Computed values

Compound	Space group	Case	Functional	Remark	Result	experiment
strontium iridium nickel oxide Sr₂IrNiO₆	No. 87	(100) surface plane, d_slab = 8.2 Å	r2SCAN meta-GGA	-	net moment 0.38 μB per atom	-
stannous chloride	No. 12	neutral Cu interstitial (Cuᵢ), 27-atom supercell	PBE0-1/3	doubtful	calculated widest gap near the Fermi level 2.104 eV; calculated gap between filled and empty levels 2.104 eV	undoped SnCl2 (Pnma): band gap 3.9 eV
Mo₄S₂Se₃Te₃	No. 1	I on the Te site (I(Te)) (site 2 of 3), 1/6 substitution	PET-MAD-S 1.6+D3(BJ) (machine-learned potential)	-	substitution energy 0.49 eV	-
cesium gold bromide Cs₅AuBr₄	No. 139	(001) surface plane, d_slab = 18.0 Å	r2SCAN meta-GGA	-	surface energy 0.10 J/m²	-
Ta₂W₂S₇Te	No. 156	vanadium on the W site (next to 3 S and 3 Te), 1/8 substitution	r²SCAN+D3(BJ)	doubtful: the cells may differ in a second way, such as a distortion that only some of them made, so their differences needn't come from the stated change	density of states within about 0.4 eV of the Fermi level 0.426 states/eV per atom	-
Ga₈Te₃Se₃S₂	No. 8	neutral Ga vacancy (V(Ga)) (site 5 of 8), 32-atom supercell	TASK	doubtful	net spin moment of the cell 0.307 μB; largest spin moment on one atom 0.072 μB	-
platinum palladium sulfide PtPdS₄	No. 14	I on the S site (I(S)) (next to 2 Pd and 1 S), I doping level: 3.12%	HSE06 hybrid DFT	-	calculated widest gap near the Fermi level 1.119 eV; calculated gap between filled and empty levels 1.119 eV; net spin moment of the cell 1 μB; largest spin moment on one atom 0.453 μB	-
La-Ir-Ni-Zn compound La₃IrNi₂Zn₃	No. 189	-	SevenNet-0 (machine-learned potential)	-	volume 20.1 Å³ per atom	-